Simulation summary

[r2SCAN+rVV10] monolayer boron phosphide on a polar monolayer of CuInP2Se6, 2×2 on 1×1 cells, the polar layer strained to fit, the polar layer's dipole towards boron phosphide, which lies on its side with the Cu (remark: not checked against measurements): calculated electronic band gap = 1.04 eV
[harmonic transition-state theory on RPBE//rev-vdW-DF2] the reaction Ir(EtCp)(chd)* + H* → Ir(chd)* + EtCpH* on Ir(211), EtCpH: 1-ethylcyclopentadiene, chd: 1,3-cyclohexadiene (remark: close to its periodic image, so may depend on the cell's size; a lower path, on which other bonds change too, may exist; a much lower path may exist; only an estimate, as no saddle converged): log10 of the reverse rate constant in s⁻¹ at 300 °C, per site at unit coverages = -15.5
[rev-vdW-DF2] a 6-atom Re cluster on monolayer MoS2, unreacted with the surface (remark: the same calculation in r2SCAN+rVV10 missed its lab check): ΔE(upright or heaped − flat-lying) = -2.56 eV
[RPBE//rev-vdW-DF2] the reaction (CH3)3CNH2* → CH3C(CH2)(CH3)NH2* + H* on Ru(0001) precovered with 1.3 hfac per nm², 1.59 nm² cell, hfac: hexafluoroacetylacetonate (remark: the clean surface's cell may differ in width): E_TS(covered) − E_TS(clean), both relative to the gas phase = -0.33 eV
[PBEsol ΔSCF on r2SCAN+rVV10 geometries] clean (111) surface of copper, surface Cu atom (bonded to 9 Cu, and to Cl and Ta of the adsorbate; 0.1 Å above the adsorbate-free surface's top heavy atom; one of 3 alike) beside the adsorbed product of the step TaCl5 → TaCl4* + Cl*, adsorbate coverage of 1.14 per nm² (remark: its lab check passed, but had no case like this; the product may have lower forms): Cu 2p3/2 core-level binding energy (CLBE, Fermi-level reference, aligned to one measured peak) = 932.64 eV, Cu 2p3/2 chemical shift referenced to the substrate's own Cu 2p3/2 line = -0.17 eV
[one-shot HSE06 on r2SCAN+rVV10 orbitals and geometries] unsupported 6-cation-layer ZrO2 (001) slab cleaved from the monoclinic P21/c phase, 2×1 cell, bare, Al–F codoped (1 Al for Zr, 1 F for O) per 54 Å² cell, dopants in the outermost cation layer (remark: the same calculation in r2SCAN+rVV10 missed its lab check): dopant segregation energy referenced to the central layers of the film (negative values favour segregation) = -1.683 eV per Al
[HSE06] Ca substitutional at the W site of freestanding single-layer 2H-WS2 (remark: a lower bound, as the guest's own compounds aren't counted; not checked against measurements): defect formation energy in the neutral charge state, W-rich limit, bulk fcc Ca as the Ca reservoir = 3.36 eV, defect formation energy in the neutral charge state, S-rich limit, bulk fcc Ca as the Ca reservoir = 0.62 eV
[harmonic transition-state theory on RPBE//rev-vdW-DF2] the reaction HCHO* → CH2* + O* on Rh(111) precovered with 3.0 PF3 per nm², 1.01 nm² cell: log10 k_fwd (s⁻¹) at 200 °C = 1.8, log10 k_fwd (s⁻¹) at 300 °C = 3.8, log10 k_fwd (s⁻¹) at 400 °C = 5.2, log10 of the reverse rate constant in s⁻¹ at 300 °C, per site at unit coverages = 1.7
[HSE06 on r2SCAN+rVV10 geometries] cubic rocksalt (B1) Zn0.67Mg0.33O doped with scandium on 4.17% of the cation sites, charge-balanced by vacancies on 2.08% of the cation sites, zero pressure, one Zn29Mg16Sc2O48 SQS (remark: not checked against measurements): valence band edge relative to the wurtzite VBM, with levels aligned at the anions = 0.09 eV, CBM offset from the wurtzite phase with alignment at the anions = 0.62 eV
[optB88-vdW on rev-vdW-DF2 geometries] (111) face of bare platinum, ordered monolayer of the phosphonic acid C11H25O3P (R-PO(OH)2 → RPO3H* + ½ H2, R = undecyl) (remark: this kind of calculation missed its lab check; at one density or more, includes a rearrangement of the surface): SAM packing density with the lowest energy per adsorbate (3.75 vs 4.28 vs 5) = 3.75 molecules/nm²
[HISS] an O vacancy with added Cl near the interface of HfSiO4 on Si(001), 0.4 Å into the amorphous HfSiO4 from interface 1, the upper (001) face of Si against HfSiO4 (remark: one site in one model; not checked against measurements): binding energy of Cl relative to a free Cl atom (positive if bound), charge state +1 before and after binding = 3.19 eV, BE relative to gas-phase atomic Cl (E_F = (E_C + E_V)/2 of Si, positive = favorable binding) = 2.63 eV, Cl binding energy with respect to the isolated atom, Fermi energy at the conduction-band edge of Si (positive if binding is favourable) = 1.93 eV
[DD-PBE0 on HSE06 geometries] monoclinic ZrO2 in P21/c, F on O's site next to interstitial F, charge -1, spin 1/2, on the O site with 3 Zr at a mean 2.09 Å, about C1 symmetry, nucleus: F with 3 Zr at 2.19 to 2.34 Å, 1 F at 2.27 Å and 1 O at 2.39 Å, part of the defect, 2.31 Å from the atom with the most spin: isotropic part of the fluorine-19 hyperfine coupling = 12.3 MHz, axial component b of the fluorine-19 hyperfine interaction (A∥ = a_iso + 2b) = 10.9 MHz, ∫(ρ↑ − ρ↓) dV over the atom's Voronoi cell = 0.015 electrons
[r2SCAN+rVV10] MeSH adsorbed on bare monoclinic HfO2(-111), coverage 0.76 per nm², reacted: split into CH3S (on Hf) and H (on O), 1 S-H bond opened (remark: not checked against measurements; other products may be lower): reaction energy for chemisorption from the gas, with reaction at the surface (negative = exothermic) = -1.65 eV
[PBE0-D4//rev-vdW-DF2] gaseous Dy2C20Cl2H20 in the saturated vapor over solid Dy(C5H5)2Cl, chain structure, space group P212121, 4 formula units per primitive cell (remark: the same calculation in rev-vdW-DF2 missed its lab check on differences between like compounds; melting and decomposition are ignored; this method overstates metal-organics' vapor pressures, on average over tenfold; a very soft mode may overstate the entropy and pressure): mole fraction at T(P_vap = 1 Torr) = 1
[HSE06] wurtzite gallium mononitride in P6_3mc, Al–Li defect pair (AlGa–LiGa), charge -1, spin 1/2, about C1 symmetry, nucleus: Ga with 4 N at 1.93 to 1.96 Å, 1.94 Å from the atom with the most spin, the higher in isotropic coupling's size of 2 such: nuclear quadrupole coupling constant (NQCC) of gallium-69 = 15.6 MHz, η_EFG = 0.32, ∫(ρ↑ − ρ↓) dV over the atom's Voronoi cell = -0.006 electrons, integrated s spin density inside the atomic PAW sphere = -0.005 electrons, integrated p spin density inside the atomic PAW sphere = -0.011 electrons, integrated d spin density inside the atomic PAW sphere = 0.008 electrons
[r2SCAN] amorphous InGaO_x (In/Ga = 2/1), Ga atom (bonded to 4 O; 3.39 Å from the defect) at interstitial H (charge -1; as H on metal; nearest metals In at 1.7 Å, In at 2.7 Å, In at 2.9 Å, In at 3.3 Å and In at 3.4 Å) (remark: not checked against measurements; a learned potential made the glass; usually not the lowest form at this charge; includes a lasting rearrangement of the glass; without the cell's charged background, about 0.2 eV higher per unit of positive charge; with the core hole its sign may differ): ΔE_B(Ga 1s, initial state) with respect to the pristine-film Ga average = 0.12 eV, ΔE_B(Ga 1s, initial state) with respect to the same site in the defect-free cell = -0.27 eV
[PBEsol on HSE06 geometries] cubic gallium monophosphide, Si–vacancy defect pair (SiGa–VGa), charge 0, spin 1, about Cs symmetry, nucleus: P with 3 Ga at 2.35 Å, with the most spin, mean of 2 alike: ∫(ρ↑ − ρ↓) dV over the atom's Voronoi cell = 0.454 electrons
[r2SCAN ΔSCF on r2SCAN+rVV10 geometries] bare TiN(100), O atom (in C3H7O; bonded to C, and to Ti of the surface) of the adsorbed product of the step Ti(OiPr)4 → Ti(OiPr)3* + OiPr*, coverage 0.86 per nm² (remark: not checked against measurements; not fully relaxed in its magnetic state; the product may have lower forms): initial-state part of the O 1s shift (relative to O bonded to C and Ti in gaseous Ti(OiPr)4, after adding the adsorbate-free surface's work function) = -0.51 eV
[r2SCAN molecular dynamics] a-Al2O3 with F (reconstructed), one impact of a neutral 15 eV Ar atom, normally incident, aimed 1.32 Å from F at height 0.7 Å and 1.45 Å from Al at depth 0.5 Å, substrate temperature 0 K, depths relative to the highest substrate atom, negative above it (remark: one trajectory, not a mean; a learned potential made the glass): projectile nearest-neighbour distance after 1.3 fs = 3.24 angstrom, projectile nearest-neighbour distance after 8.9 fs = 2.66 angstrom, projectile nearest-neighbour distance after 16.7 fs = 2.15 angstrom, projectile nearest-neighbour distance after 24.9 fs = 1.90 angstrom, projectile nearest-neighbour distance after 34.3 fs = 2.25 angstrom, projectile nearest-neighbour distance after 44.7 fs = 2.01 angstrom
[HSE06 on r2SCAN geometries] amorphous In-Ga-Zn-O (In:Ga:Zn = 5:1:6), O atom (bonded to 1 In, 1 Ga and 2 Zn; to 1 In and 3 Zn without the defect; 3.46 Å from the defect) at an O vacancy holding one H (charge -1; as H on metal; the missing O was bonded to 4 Zn; nearest metals Zn at 1.8 Å, Zn at 1.9 Å, Zn at 2.1 Å, Zn at 2.1 Å and Ga at 3.5 Å) (remark: such values missed their lab check; a learned potential made the glass; it may ionize in a larger cell; metals trap two of the electrons, and in HSE06 such forms are almost never as stable as charge +1; the sign means little, as η is near 1): C_Q (e²qQ/h) of ¹⁷O = 2.40 MHz
[r2SCAN] 4H-carborundum, Si-on-C antisite defect adjacent to a vanadium dopant on a Si site, 4H polytype, +3 charge state, C site with 4 Si neighbors at 1.88–1.90 Å: average net Bader charge of 3 silicon atoms at a distance of 2.0 Å from the defect centre = 2.09 e, average net Bader charge of 2 carbon atoms at a distance of 2.5 Å from the defect centre = -2.58 e, average net Bader charge of 2 carbon atoms at a distance of 2.6 Å from the defect centre = -2.62 e, net atomic charge from Bader analysis for one Si atom 2.8 Å from the center of the defect = 2.34 e, average net Bader charge of 2 silicon atoms at a distance of 3.0 Å from the defect centre = 2.67 e, net atomic charge from Bader analysis for one Si atom 3.1 Å from the center of the defect = 2.70 e
[r2SCAN with half a core hole] amorphous In-Ga-Zn-O (In:Ga:Zn = 2:2:1), O atom (neighbours Ga at 1.83 Å (which has 4 O), Ga at 1.84 Å (4 O), In at 2.27 Å (6 O)), defect-free, melt-quenched sample 8, broadened by 1 eV, energy scale aligned to the experimental peak of ZnO (remark: such values missed their lab check; a learned potential made the glass): oxygen K-edge photoabsorption onset (defined by σ reaching 0.25 Mb) = 532.12 eV, spectral centroid E_c of the oxygen K-edge absorption in the range 528 to 548 eV = 539.21 eV, energy of the 1st of 4 peaks in the oxygen K-edge X-ray absorption spectrum = 533.9 eV, energy of the 2nd of 4 maxima in the oxygen K-edge X-ray absorption spectrum = 536.0 eV, O K-edge photoabsorption peak location (no. 3 of 4) = 539.3 eV, energy of the 4th of 4 peaks in the oxygen K-edge X-ray absorption spectrum = 543.7 eV
[rev-vdW-DF2] uncoated RuO2(110) substrate, ordered monolayer of the amine C4H11N (R-NH2 → RNH2*, R = butyl), 3.4 molecules/nm², 2 per cell (remark: not checked against measurements; r2SCAN+rVV10's magnetism here may be an artefact; without spin, though the layer may be magnetic): energy of reaction per attached molecule starting from the unfunctionalised substrate and the gas (negative if downhill) = -2.17 eV, SAM formation energy per area vs the unfunctionalized surface and gas-phase precursor (favorable when negative) = -7.4 eV/nm²
[G0W0@ωB97X-D3(BJ)//ωB97X-D3(BJ)] gaseous Ru(MeCp)(NH2), name: amido(methylcyclopentadienyl)ruthenium (remark: not checked against measurements): ionization energy of occupied level 19, counted from the highest, degenerate levels grouped = 23.9 eV, ionization energy of occupied level 20, counted from the highest, degenerate levels grouped = 25.0 eV, ionization energy of occupied level 21, counted from the highest, degenerate levels grouped = 26.9 eV
[LAK on r2SCAN geometries] amorphous InGaO_x (In/Ga = 1/1), In atom (bonded to 4 O; 3.78 Å from the defect) at an O vacancy holding two H (charge 0; as two H on metals; the missing O was bonded to 3 In and 1 Ga; nearest metals In at 1.9 Å, In at 2.1 Å, Ga at 2.4 Å, In at 2.5 Å and In at 3.9 Å) (remark: such values missed their lab check, which had only other elements; a learned potential made the glass): ¹¹⁵In NMR quadrupolar coupling parameter C_Q = 381 MHz
[r2SCAN+rVV10] NH2/NH-terminated β-Si3N4(0001) (6.0 and 6.0 nm⁻², respectively), etch step (*N)2(*NH)Si(NH2) + HF(g) + NH3(g) → (*N)(*NH)SiF(NH2) + *NH + NH3(g) (HF breaking the Si-N back bond (to *N), with NH3 as the proton's relay), in-plane supercell area: 1.50 nm2: bond length of the newly formed Si–F bond in the product state = 1.64 angstrom, bond length of the newly formed N–H bond in the product state = 1.00 angstrom
[r2SCAN] a-InGaZnO4 (cooling rate 3 K/ps), In atom (neighbours O at 2.01, 2.02, 2.12, 2.33 and 2.43 Å; nearest metal In at 3.14 Å; 3.89 Å from the defect) at interstitial H (charge +1; as a hydroxyl; nearest metals Ga at 2.3 Å, Ga at 2.6 Å, In at 2.8 Å, Zn at 2.9 Å and In at 3.0 Å) (remark: such values missed their lab check, which had only other elements; a learned potential made the glass; includes a lasting rearrangement of the glass; the sign means little, as η is near 1): ¹¹⁵In NMR quadrupolar coupling parameter C_Q = -310 MHz, quadrupolar asymmetry = 0.97
[collision-limit rate theory on ωB97M-V//ωB97X-D3(BJ)] vapour-phase abstraction Al(CH3CH(CH3)O)(CH3)2 + Cl → Al(CH3CH(CH2)O)(CH3)2 + HCl (remark: no saddle was found, and the real rate may be far lower; the pair may be trapped as a complex): log10 of an upper limit on the rate constant (cm³ molecule⁻¹ s⁻¹) at 100 °C in the high-pressure limit = -9.4, log10 of an upper limit on the rate constant (cm³ molecule⁻¹ s⁻¹) at 200 °C in the high-pressure limit = -9.3, log10 of an upper limit on the rate constant (cm³ molecule⁻¹ s⁻¹) at 300 °C in the high-pressure limit = -9.3, log10 of an upper limit on the rate constant (cm³ molecule⁻¹ s⁻¹) at 400 °C in the high-pressure limit = -9.3
[r2SCAN] RuSi (ruthenium monosilicide) in Pm-3m, stretched along [210], otherwise unconstrained (remark: past the first instability in r2SCAN): separation of the neighboring ruthenium atoms pulled apart most under tensile loading to 7.5% strain = 3.036 angstrom, separation of the neighboring ruthenium atoms pulled apart most under tensile loading to 10% strain = 3.084 angstrom, separation of the neighboring ruthenium atoms pulled apart most under tensile loading to 12.5% strain = 3.139 angstrom, separation of the neighboring ruthenium atoms pulled apart most under tensile loading to 15% strain = 3.199 angstrom, separation of the neighboring ruthenium atoms pulled apart most under tensile loading to 17.5% strain = 3.262 angstrom, separation of the neighboring ruthenium atoms pulled apart most under tensile loading to 20% strain = 3.322 angstrom
[PBEsol ΔSCF on r2SCAN+rVV10 geometries] fluorinated β-Ga2O3(010), with 2.9 terminal F and 8.7 bridging F per nm², Cl atom (in Cl3Hf; bonded to Hf; one of 2 alike) of reacted HfCl4 (split into Cl3Hf (on F and Ga) and Cl (on Ga)), coverage 0.73 per nm² (remark: not checked against measurements; the surface is metastable, as it has a lower form; other products may be lower): Cl 2p3/2 binding energy minus that of Cl bonded to Hf in gaseous HfCl4 = -1.02 eV
[transition-state theory on HSE06-D3(BJ)//r2SCAN+rVV10] otherwise H-passivated C(110) diamond surface, reaction H(g) + CH3* → CH2* + H2(g) (abstraction by a radical) at a surface C atom, neighbouring C site occupied by H, cell area 1.07 nm² (remark: r2SCAN+rVV10 missed its lab check on barriers): decadic logarithm of the rate per available site in 1/s, from the gas phase over the barrier, at 1 Torr and 700 °C = 4.3, decadic logarithm of the rate per available site in 1/s, from the gas phase over the barrier, at 1 Torr and 900 °C = 4.4, decadic logarithm of the rate per available site in 1/s, from the gas phase over the barrier, at 1 Torr and 1100 °C = 4.4
[PBEsol ΔSCF on r2SCAN+rVV10 geometries] (101) surface of α-cristobalite SiO2 with a single-silanol density of 4.9 nm⁻², surface O atom (bonded to Si, and to Ni of the adsorbate; level with the adsorbate-free surface's top heavy atom) beside the adsorbed product of the step O-Ni(C5H5)* + HCOOH → O-Ni(O2CH)* + CpH (earlier: NiCp2 binds at O-H and loses Cp as CpH), adsorbate coverage of 0.61 per nm² (remark: its lab check passed, but had no case like this; the product may have lower forms): E_B(O 1s) (adsorbate-free surface E_vac = 0, calibrated to one experimental line) = 536.43 eV, O 1s chemical shift referenced to the substrate's own O 1s line = -1.51 eV